First-principles data

MACE-MPA-0+D3(BJ) (machine-learned potential) gives a sheet of SrI$_{2}$ (space group R$\bar{3}$m) (3 layers) an energy of cleavage of 0.17 J m-2.
LDA predicts that a sheet of Bi5SbS3Te6 (space group Cm) (2 layers) has an energy of cleavage of 0.26 J m-2.